Computed values

crystal & symmetry & case & functional & remark & result \\
\hline
reaction Ni(CH2CHCH2)(Cp)* → Ni(CH2CHCH)(Cp)* + H* on Al/Ni-terminated NiAl(110) precovered with 5.3 CH3 per nm² & - & 0.94 nm² cell & rev-vdW-DF2 & this method missed its lab check on clean surfaces' barriers & activation barrier from the adsorbed reactant 1.14 eV; energy of the transition state relative to the gas-phase reactant 0.48 eV; energy of the transition state less that on the clean surface, both relative to the gas 0.11 eV \\
H_Co defect at a site 1.9 Å under the (0001) surface of ferromagnetically ordered Co & - & H sits at the side of the vacancy, whose formation is included & r2SCAN+rVV10 on rescaled rev-vdW-DF2 geometries & the same calculation in rev-vdW-DF2 missed its lab check on pure metals & substitution energy (H taken from gaseous ½ H2, Co returned to ferromagnetic solid Co) 1.87 eV; segregation energy (from the like site 4.0 Å deep, negative if this site is favored) -0.09 eV \\
bare CoSi2(111), ending in a Si-Co-Si trilayer & - & ordered monolayer of the carboxylic acid C5H10O2 (R-COOH → RCOO* + ½ H2, R = butyl), 3.28 molecules per nm², 2 per cell & optB88-vdW on rev-vdW-DF2 geometries & this kind of calculation missed its lab check; such changes were mostly too negative; noisy by about 0.05 eV & change in work function on coating -2.11 eV \\
a-Ta2O5 (4.7 OH/nm²) & - & etch step *Ta + *OH + HF(g) → *Ta-F + H2O(g) (HF turning OH into H2O), at a site with one Ta that starts bonded to O at 1.90, O at 1.90, O at 1.90, O at 2.04, O at 2.09 and O at 2.10 Å, 1.27 nm² cell & r2SCAN+rVV10 & one patch of a glass that a learned potential made; the surface is metastable, as it has a lower form & length of the new Ta-F bond in the product 1.93 Å \\
O vacancy near the interface of SiO2 on the (0001) and (000-1) faces of 4H-SiC & - & 5.0 Å into the amorphous SiO2 from interface 1, the Si face, (0001), of 4H-SiC against SiO2 & r²SCAN & one site in one model; shallow levels aren't counted & stable charge across the gap of 4H-SiC 0.00 e \\
gas-phase silylation reaction SnCl2 + SiH2Cl2 → Sn(SiHCl2)Cl + HCl & - & - & ωB97M-V//ωB97X-D3(BJ) & not checked against measurements & reaction enthalpy at 298 K 129.7 kJ/mol; Gibbs energy of reaction at 100 °C and 1 bar 133.6 kJ/mol; Gibbs energy of reaction at 200 °C and 1 bar 135.4 kJ/mol; Gibbs energy of reaction at 300 °C and 1 bar 137.3 kJ/mol; Gibbs energy of reaction at 400 °C and 1 bar 139.2 kJ/mol \\
monoclinic arsenic(III) selenide & C2/m & interstitial Al atom & r2SCAN+rVV10 with HSE06 band edges + a hydrogenic model with r2SCAN's band mass & a lower state may be missing; this method missed its lab check & transition level above valence band (+1/0) 1.06 eV; transition level below conduction band (+1/0) 0.00 eV \\
breaking of the Si-N bond of the SiN_x model cluster Si(NHSiH3)2(NH2)-NHSiH3 by the H3PO4/H3O⁺ pair in water & - & 3 further explicit waters, etchant at 1 mol/L, its parts already together, an alternative to the lowest path found, associative path & ωB97M-V/C-PCM//B3LYP-D4 & this method missed its lab check; rough, as a constrained structure stands in for a saddle; ωB97M-V's Si-N barriers are far below those from measured etch rates & Gibbs energy barrier at 25 °C (largest rise from the reactants or any minimum reached first) 47.9 kJ/mol \\
Sn-substituted Pca2₁ Hf0.5Zr0.5O2, 6.25% of cation sites & - & clamped to the polar phase's (001) plane at 0% biaxial strain, in its own lowest orientation, one quasi-random Hf15Zr15Sn2O64 cell & HSE06 on r2SCAN+rVV10 geometries & not checked against measurements & calculated band gap (counting any defect levels) 5.42 eV \\
aluminium nitride & - & complex formed by C substituting for N and Mg substituting for Al, charge -1, spin 1/2, about C3v symmetry, nucleus: C with 3 Al at 1.91 Å and 1 Mg at 2.16 Å, part of the defect and with the most spin & PBEsol on HSE06 geometries & - & isotropic ¹³C hyperfine coupling a 29.1 MHz; axial ¹³C hyperfine coupling b (A∥ = a + 2b) 53.4 MHz; net spin on the atom (in its Voronoi cell) 0.612 electrons \\
H3PO4-assisted hydrolysis of the Si–H bond of the silicon cluster model Si(SiH3)(OH)2-H in aqueous solution & - & 3 further explicit waters, etchant at 1 mol/L, associative path & ωB97M-V/C-PCM//B3LYP-D4 & this method missed its lab check; the change with temperature is unreliable & log10 of the Eyring rate per bond in s⁻¹ (80 °C, 1 mol/L of etchant) -2.4; log10 of the Eyring rate per bond in s⁻¹ (160 °C, 1 mol/L of etchant) -1.5 \\
amorphous indium gallium zinc oxide with an atomic ratio of In:Ga:Zn = 4:2:3 & - & O atom (neighbours In at 2.06 Å (which has 3 O), In at 2.15 Å (6 O), In at 2.18 Å (5 O), In at 2.23 Å (5 O); 4.28 Å from the defect) at an O vacancy holding one H (charge 0; as H on metal; the missing O was bonded to 2 In and 1 Zn; nearest metals Zn at 1.8 Å, In at 1.8 Å, In at 3.3 Å, Ga at 3.5 Å and In at 3.5 Å) & LAK on r2SCAN geometries & a learned potential made the glass; it may ionize in a larger cell; this form is never the stable one in HSE06 & net s spin on the atom (in its PAW sphere) 0.009 electrons; net p spin on the atom (in its PAW sphere) 0.063 electrons \\
OSG (SiCOH) with a Si-CH2-Si to Si-O-Si ratio of 1:3 (Si32C16O48H32 cell) & - & reaction Si-O + CH3OH → Si-OCH3 + H-O of one molecule with one Si-O bond, at one 1.62 Å bond picked as typical, with the attacked Si bonded to 4 O, and the leaving O to 2 Si at an angle of 128° to the bond & r2SCAN+rVV10 & the glass is a bond-switching model; rough, as the saddle's unstable mode wasn't resolved & zero-point correction to the transition-state energy (relative to the free gas and the empty glass) 0.06 eV \\
amorphous In-Ga mixed oxide with a molar In-to-Ga ratio of 1:5 & - & O atom (bonded to 3 Ga; 3.58 Å from the defect) at an O vacancy holding one H (charge -1; as H on metal; the missing O was bonded to 1 In and 2 Ga; nearest metals Ga at 1.7 Å, In at 1.9 Å, Ga at 2.1 Å, Ga at 3.1 Å and Ga at 3.6 Å) & r²SCAN & such values missed their lab check; a learned potential made the glass; metals trap two of the electrons, and in HSE06 such forms are almost never as stable as charge +1 & quadrupole coupling C_Q of ¹⁷O 5.66 MHz; field-gradient asymmetry η 0.82 \\
hydroxyl-covered α-phase Al2O3(1-102), terminal OH 4.1 nm⁻², bridging OH 4.1 nm⁻² & - & etch step *Al + *OH + HCl(g) → *Al-Cl + H2O(g) (HCl turning OH into H2O), 1.22 nm² cell & r2SCAN+rVV10 & - & highest occupied level of the slab (before the step, relative to vacuum) -6.53 eV; lowest unoccupied level of the slab (before the step, relative to vacuum) -1.34 eV; highest occupied level of the slab (after the step, with any gaseous product gone, relative to vacuum) -6.81 eV; lowest unoccupied level of the slab (after the step, with any gaseous product gone, relative to vacuum) -1.88 eV \\
amorphous In-Ga mixed oxide with a molar In-to-Ga ratio of 1:1 & - & O atom (neighbours Ga at 2.01 Å (which has 4 O), In at 2.17 Å (5 O), In at 2.19 Å (6 O), In at 2.22 Å (5 O); 1.63 Å from the defect) at an O vacancy (charge +2; the missing O was bonded to 4 In; nearest metals In at 2.1 Å, In at 2.2 Å, In at 2.2 Å, In at 2.2 Å and Ga at 3.4 Å) & r2SCAN with half a core hole & such values missed their lab check; a learned potential made the glass & shift of the onset of the O K-edge absorption (relative to the same atom without the defect) 0.17 eV; shift of the centroid of the O K-edge absorption (relative to the same atom without the defect) -0.27 eV \\
Ru atom dissolved interstitially in amorphous WO3 & - & charge +1, mean over cells' lowest sites & r²SCAN & a learned potential made the glass; charge or spin leaves the guest in some cells & Bader charge of Ru 1.48 e; net spin moment 1 μB \\
amorphous indium gallium zinc oxide with an atomic ratio of In:Ga:Zn = 1:1:2 & - & Zn atom (bonded to 4 O; 3.07 Å from the defect) at an O vacancy with one H 2.2 Å away (charge -1; as H on metal; the missing O was bonded to 2 Ga and 1 Zn; the metals nearest to the vacant site are Ga at 1.6 Å, Zn at 1.7 Å, Ga at 2.7 Å, Zn at 3.1 Å and Zn at 3.2 Å) & r²SCAN & such values missed their lab check; a learned potential made the glass; metals trap two of the electrons, and in HSE06 such forms are almost never as stable as charge +1; includes a lasting rearrangement of the glass & quadrupole coupling C_Q of ⁶⁷Zn -21.0 MHz; field-gradient asymmetry η 0.30 \\
amorphous In-Ga oxide (In:Ga = 1:2) & - & O atom (bonded to 2 Ga; 3.53 Å from the defect) at an O vacancy holding one H (charge +1; as H on metal; the missing O was bonded to 2 In and 1 Ga; nearest metals Ga at 1.7 Å, In at 2.1 Å, In at 2.3 Å, Ga at 3.4 Å and Ga at 3.5 Å) & r²SCAN & not checked against measurements; a learned potential made the glass; without the cell's charged background, about 0.2 eV higher per unit of positive charge; with the core hole its sign may differ & initial-state O 1s binding-energy shift (relative to its element's mean in the defect-free film) -0.93 eV; initial-state O 1s binding-energy shift (relative to the same atom without the defect) 0.04 eV \\
the gas-phase dissociation Se(OH)(OtBu)⁻ → Se(OtBu) + OH⁻ & - & - & ωB97M-V//ωB97X-D3(BJ) & not checked against measurements & dissociation energy at 0 K 1.82 eV \\
amorphous Ga-Zn oxide (Ga:Zn = 1:1) & - & O atom (bonded to 2 Ga and 2 Zn; to 2 Ga and 1 Zn without the defect; 2.05 Å from the defect) at an O vacancy (charge +2; the missing O was bonded to 2 Ga and 1 Zn; nearest metals Ga at 1.7 Å, Ga at 2.0 Å, Zn at 2.3 Å, Ga at 2.6 Å and Ga at 2.7 Å) & r²SCAN & not checked against measurements; a learned potential made the glass; without the cell's charged background, about 0.2 eV higher per unit of positive charge; with the core hole its sign may differ & initial-state O 1s binding-energy shift (relative to its element's mean in the defect-free film) 0.91 eV; initial-state O 1s binding-energy shift (relative to the same atom without the defect) 0.69 eV \\
zinc-blende GaP & F-43m & K on Ga's site & HSE & not converged with the cell's size & transition level above valence band (0/-1) 0.89 eV; transition level below conduction band (0/-1) 1.37 eV \\
amorphous Ga-Zn oxide (Ga:Zn = 5:1) & - & O atom (bonded to 3 Ga; 2.51 Å from the defect) at interstitial H (charge -1; as a hydroxyl; nearest metals Ga at 2.5 Å, Zn at 2.6 Å, Ga at 2.7 Å, Zn at 2.8 Å and Ga at 3.0 Å) & r²SCAN & not checked against measurements; a learned potential made the glass; metals trap two of the electrons; without the cell's charged background, about 0.2 eV higher per unit of positive charge; with the core hole its sign may differ & initial-state O 1s binding-energy shift (relative to its element's mean in the defect-free film) 0.38 eV; initial-state O 1s binding-energy shift (relative to the same atom without the defect) 0.45 eV \\
HfO2/SiO2 on Si0.75Ge0.25(001) strained to Si & - & O atom (bonded to 2 Si at 1.65 to 1.66 Å with an angle of 144°; 5.8 Å from the defect's centre; 0.1 Å into the Si0.75Ge0.25 from the Si0.75Ge0.25/SiO2 interface at the channel's upper face) at interstitial H (charge 0; spin moment 1 μB; 1.4 Å into the amorphous SiO2 from the Si0.75Ge0.25/SiO2 interface at the channel's upper face) in a stack & r2SCAN ΔSCF on HSE06 geometries & atoms' shifts narrowly missed their lab check; one small model of the interface; the alloy is an ordered stand-in; the mean of any spin-split line; includes this model's interface dipole & core-level O 1s binding-energy shift (relative to the mean line inside the amorphous SiO2 on the channel's upper face without the defect) -1.01 eV \\